Q: What does DFT-r2SCAN give for monoclinic Pb6S5Te (P2/m, No. 10) (remark: doubtful)?
A: The electron effective mass m* is 0.17 m_0.

Q: What does DFT-HSE06 give for a neutral Al vacancy defect (VAl) (site 2 of 4) in rhombohedral Al4In3P4Sb3 (R3m, No. 160) (42-atom cell, μi = μi(pure element)) (remark: doubtful: it includes the strain energy of another functional's geometry)?
A: The formation energy is 1.50 eV.

Q: What does optB88-vdW give for Mo-site Mn (MnMo) in orthorhombic Al4Ni2MoTi (Pmm2, No. 25) (1 in every 4 substituted)?
A: The electronic density of states near the Fermi level (within about 0.4 eV) is 0.716 states/eV per atom, the spin polarization near EF is -5.32 %, the net μ_spin per cell is 0.954 μB and the max. atomic spin moment ms is 2.193 μB.

Q: What does DFT (LDA) give for a neutral Zn vacancy defect (VZn) (site 5 of 6) in trigonal ordered Mg0.25Zn0.75S (P3m1, No. 156) (48-atom cell, μi = μi(pure element)) (remark: doubtful: it includes the strain energy of another functional's geometry)?
A: The formation energy is 4.44 eV.

Q: What does HSEsol give for hexagonal Ni4LaCaGe2 (P-6m2, No. 187)?
A: The computed E_gap is 0.00 eV.

Task: estimate the PET-OMAD-S (machine-learned potential) result for hexagonal In2Rh (P-62m, No. 189).
Answer: bulk modulus B0 108 GPa

Task: estimate the DFT-PBEsol result for Al-site Ga (GaAl) in tetragonal AlScY2N4 (I-4, No. 82) (1 in every 4 substituted).
Answer: computed largest eigenvalue gap in the neighborhood of the Fermi level 2.115 eV and computed energy gap between occupied and unoccupied states 2.115 eV

Q: What does DFT-PBEsol give for MgCd2STe2 (Cm) (remark: doubtful)?
A: The directionally averaged hole effective mass (harmonic mean) is 0.259 m_0.